First-principles data

crystal; theory; remark; result
single S adatom on the Rh(100) surface; transition-state theory on r2SCAN+rVV10; "this method missed its lab check on barriers; the program warned about an electronic state"; "rate per path of hopping in the easiest direction (25 °C) 1.4e-07 s⁻¹; rate per path of hopping in the easiest direction (100 °C) 0.0012 s⁻¹; rate per path of hopping in the easiest direction (250 °C) 34 s⁻¹; rate per path of hopping in the easiest direction (400 °C) 10000 s⁻¹"
single Ta atom adsorbed on the Ru(0001) surface at a biaxial tensile strain of 1.5%; transition-state theory on PBEsol with r2SCAN+rVV10's prefactor; not checked against measurements; "rate per path of hopping in the easiest direction (25 °C) 2700 s⁻¹; rate per path of hopping in the easiest direction (100 °C) 160000 s⁻¹; rate per path of hopping in the easiest direction (250 °C) 1.8e+07 s⁻¹; rate per path of hopping in the easiest direction (400 °C) 2.4e+08 s⁻¹"
single adatom of Co on Cu(111) with one quarter of its top-layer sites taken by Ag; transition-state theory on RPBE with r2SCAN+rVV10's prefactor; "not checked against measurements; the added element's arrangement is assumed"; "rate per path of hopping in the easiest direction (25 °C) 200000 s⁻¹; rate per path of hopping in the easiest direction (100 °C) 6e+06 s⁻¹; rate per path of hopping in the easiest direction (250 °C) 2.9e+08 s⁻¹; rate per path of hopping in the easiest direction (400 °C) 2.4e+09 s⁻¹"
one W adatom on the Pt(111) surface biaxially compressed by 3%; transition-state theory on PBEsol; "not checked against measurements; the prefactor is assumed, and may be tenfold off; only a scale, as the barrier is under 3 kT"; rate per path of hopping in the easiest direction (400 °C) 1e+12 s⁻¹
single adatom of Co on Ta(110) with one quarter of its top-layer sites taken by Cr; transition-state theory on PBEsol; "not checked against measurements; functionals disagree on its spin; the added element's arrangement is assumed"; "rate per path of hopping in the easiest direction (25 °C) 5e-05 s⁻¹; rate per path of hopping in the easiest direction (100 °C) 0.11 s⁻¹; rate per path of hopping in the easiest direction (250 °C) 780 s⁻¹; rate per path of hopping in the easiest direction (400 °C) 100000 s⁻¹"
a single Nb adatom on Al(111); transition-state theory on PBEsol with r2SCAN+rVV10's prefactor; "the same calculation in r2SCAN+rVV10 missed its lab check on barriers; functionals disagree on its spin; only a scale, as the barrier is under 3 kT"; "rate per path of hopping in the easiest direction (250 °C) 2e+11 s⁻¹; rate per path of hopping in the easiest direction (400 °C) 3.6e+11 s⁻¹"
single Rh adatom on the Zn(0001) surface; transition-state theory on r2SCAN+rVV10; "this method missed its lab check on barriers; the adatom is partly embedded, or the surface buckles under it; the prefactor is assumed, and may be tenfold off"; "rate per path of hopping in the easiest direction (25 °C) 1.1e+06 s⁻¹; rate per path of hopping in the easiest direction (100 °C) 3.2e+07 s⁻¹; rate per path of hopping in the easiest direction (250 °C) 1.6e+09 s⁻¹; rate per path of hopping in the easiest direction (400 °C) 1.4e+10 s⁻¹"
a single Ti adatom on Ir(100); transition-state theory on RPBE with r2SCAN+rVV10's prefactor; the same calculation in r2SCAN+rVV10 missed its lab check on barriers; "rate per path of hopping in the easiest direction (25 °C) 0.00067 s⁻¹; rate per path of hopping in the easiest direction (100 °C) 0.96 s⁻¹; rate per path of hopping in the easiest direction (250 °C) 3800 s⁻¹; rate per path of hopping in the easiest direction (400 °C) 370000 s⁻¹"
single Sn adatom on the Zr(0001) surface; transition-state theory on RPBE with PBEsol's prefactor; "the same calculation in r2SCAN+rVV10 missed its lab check on barriers; the program warned about an electronic state; the slab's magnetism may be an artefact; only a scale, as the barrier is under 3 kT"; "rate per path of hopping in the easiest direction (250 °C) 1.6e+11 s⁻¹; rate per path of hopping in the easiest direction (400 °C) 2.6e+11 s⁻¹"
single Ni adatom on the Ag(110) surface; transition-state theory on RPBE with r2SCAN+rVV10's prefactor; "the same calculation in r2SCAN+rVV10 missed its lab check on barriers; the adatom is metastable, as it's lower once it enters or rearranges the surface"; "rate per path of hopping in the easiest direction (25 °C) 3e+07 s⁻¹; rate per path of hopping in the easiest direction (100 °C) 2.9e+08 s⁻¹; rate per path of hopping in the easiest direction (250 °C) 3.9e+09 s⁻¹; rate per path of hopping in the easiest direction (400 °C) 1.7e+10 s⁻¹"
single Mn atom adsorbed on the Au(111) surface at a biaxial tensile strain of 1.5%; transition-state theory on r2SCAN+rVV10; "not checked against measurements; only a scale, as the barrier is under 3 kT"; "rate per path of hopping in the easiest direction (25 °C) 2.1e+11 s⁻¹; rate per path of hopping in the easiest direction (100 °C) 3.5e+11 s⁻¹; rate per path of hopping in the easiest direction (250 °C) 6.3e+11 s⁻¹; rate per path of hopping in the easiest direction (400 °C) 8.7e+11 s⁻¹"
single Mg adatom on the W(100) surface; transition-state theory on RPBE with r2SCAN+rVV10's prefactor; the same calculation in r2SCAN+rVV10 missed its lab check on barriers; "rate per path of hopping in the easiest direction (25 °C) 38000 s⁻¹; rate per path of hopping in the easiest direction (100 °C) 1.6e+06 s⁻¹; rate per path of hopping in the easiest direction (250 °C) 1.2e+08 s⁻¹; rate per path of hopping in the easiest direction (400 °C) 1.3e+09 s⁻¹"
single Bi adatom on the Mo(211) surface; transition-state theory on RPBE with r2SCAN+rVV10's prefactor; the same calculation in r2SCAN+rVV10 missed its lab check on barriers; "rate per path of hopping in the easiest direction (25 °C) 830000 s⁻¹; rate per path of hopping in the easiest direction (100 °C) 1.4e+07 s⁻¹; rate per path of hopping in the easiest direction (250 °C) 3.7e+08 s⁻¹; rate per path of hopping in the easiest direction (400 °C) 2.3e+09 s⁻¹"
one Mo adatom on the Ti(0001) surface biaxially compressed by 3%; transition-state theory on RPBE; "not checked against measurements; probably depends on the cell's size; functionals disagree on its spin; the clean slab's structure differs between functionals; the prefactor is assumed, and may be tenfold off; only a scale, as the barrier is under 3 kT"; rate per path of hopping in the easiest direction (400 °C) 9.2e+11 s⁻¹